Simulation summary

At the r²SCAN+rVV10 level, a free-standing Hf0.5Zr0.5O2 slab (parent phase: monoclinic P21/c, orientation: (-111), cation layers: 6) (Hf and Zr in alternate planes, bare, doped with 1 Be for Hf and 1 O vacancy per 44 Å² cell, dopants in the outermost cation layer) (remark: not checked against measurements) shows a ⟨ECoN⟩ of Be of 3.0, an average length of the bonds formed by beryllium of 1.573 Å, an average net Bader charge per Be atom of 1.73 e, a minimum distance between Be and the oxygen vacancy of 2.57 Å and a mean bond-vector change far from the dopant atoms of 0.01 Å.